DFT results

Formula; Symmetry; Functional; Harmonic mean of the directional hole effective masses [m0]
GaInSSe; C2/m; SCAN+rVV10; 0.420